Simulation summary

[r²SCAN] Mn2Au6In (C2/m): resistivity times mean free path along worst axis = 14.5 ×10⁻¹⁶ Ω m², spin polarisation of current = 44 %